{"compound": "Co-Ga-Al compound CoGa2Al", "space_group": "Cmcm", "method": "r2SCAN", "reflectance (450 nm) [%]": 55, "reflectance (550 nm) [%]": 54, "reflectance (633 nm) [%]": 54, "reflectance (650 nm) [%]": 55}
{"compound": "nickel vanadium telluride NiVTe2", "space_group": "Cmce", "method": "r2SCAN+rVV10", "electrons per atom (filled shells, Ni 3d)": 8.9, "band centre from the Fermi level (filled shells, Ni 3d) [eV]": -2.24, "electrons per atom (filled shells, V 3d)": 3.9, "band centre from the Fermi level (filled shells, V 3d) [eV]": -1.84, "electrons per atom (filled shells, Te 5s)": 1.8, "band centre from the Fermi level (filled shells, Te 5s) [eV]": -11.78}
{"compound": "Pd8Zn2Se", "space_group": "P4/mmm", "method": "r2SCAN", "shear modulus [GPa]": 43.4, "Young's modulus [GPa]": 119, "Poisson ratio": 0.37, "density [g/cm³]": 10.5, "hydrostatic bulk modulus [GPa]": 158, "universal anisotropy index": 1.4}
{"compound": "Tb4GaSbS9", "space_group": "Aea2", "method": "r2SCAN", "mean Bader basin volume (Tb) [Å³]": 16.1, "mean Bader basin volume (Ga) [Å³]": 12.0, "mean Bader basin volume (Sb) [Å³]": 21.8, "mean Bader basin volume (S) [Å³]": 26.1}
{"compound": "Y-Ni-Zn compound Y2Ni2Zn", "space_group": "Immm", "method": "r2SCAN", "electrons per atom (filled shells, Y 4d)": 2.3, "band centre from the Fermi level (filled shells, Y 4d) [eV]": -2.17, "electrons per atom (filled shells, Ni 3d)": 8.9, "band centre from the Fermi level (filled shells, Ni 3d) [eV]": -1.99, "electrons per atom (filled shells, Zn 3d)": 9.9, "band centre from the Fermi level (filled shells, Zn 3d) [eV]": -7.28}
{"compound": "Ca-Pd-Au compound Ca3Pd2Au9", "space_group": "Immm", "method": "r2SCAN", "states at the Fermi level [per eV per atom]": 0.34}
{"compound": "Fe-Rh-Pd compound Fe2Rh3Pd3", "space_group": "Pmmm", "method": "r2SCAN", "plasma frequency [eV]": 5.46, "rms Fermi velocity [×10⁵ m/s]": 4.42, "resistivity times mean free path [×10⁻¹⁶ Ω m²]": 8.64, "lowest plasma frequency [eV]": 5.02, "highest plasma frequency [eV]": 5.79, "resistivity times mean free path along best axis [×10⁻¹⁶ Ω m²]": 7.59}
{"compound": "Y2Zn3Al", "space_group": "Fmmm", "method": "r2SCAN", "states at the Fermi level per eV per atom of its element (Y 4d)": 1.09, "states at the Fermi level per eV per atom of its element (Zn 3d)": 0.016, "states at the Fermi level per eV per atom of its element (Al 3p)": 0.32}